First-principles data

According to GAM, W2Fe3As in P63/mmc has a net magnetization of 1.19 μB per atom.

According to WC, gamma-MnSe (remark: not the ground state) has a net magnetization of 2.50 μB per atom.

At the PBEsol level, Mn2Ga3 in P-3m1 (AFM, alternating (11-20) planes) shows a net magnetization of 0.00 μB per atom.

At the LDA level, U2Ni3Al in P63/mmc (under uniaxial strain of +0.8% in the [11-20] direction) shows a net magnetization of 0.21 μB per atom.

According to HSE12s, Tl2CuNiCl6 in P-3m1 has a net magnetization of 0.30 μB per atom.

According to N12, MnNi2 in C2/m has a net magnetization of 0.00 μB per atom.

At the HSE06 level, VCrPt6 in P4/mmm (+1.5% biaxial strain in (001), no Poisson relaxation) shows a net magnetization of 0.48 μB per atom.

At the r2SCAN level, PdCr2Te4 in C2/m (remark: not the ground state) shows a net magnetization of 0.88 μB per atom.

At the PBEsol+SOC level, HfMn2AsP in P4/nmm shows a net magnetization of 0.50 μB per atom.

At the HSE06 level, IrMn in P4/mmm shows a net magnetization of 0.19 μB per atom.

At the PBEsol+SOC level, MnFe5PtCo in Amm2 shows a net magnetization of 2.23 μB per atom.

At the HSEsol level, NbCrTi4Si2C8 in Pm shows a net magnetization of 0.19 μB per atom.